Simulation summary

Calculations on magnesium zinc oxide (Mg$_{3}$ZnO$_{4}$) (space group R-3m) with LDA yield an a of 2.958 Å and a lattice parameter c of 28.88 Å.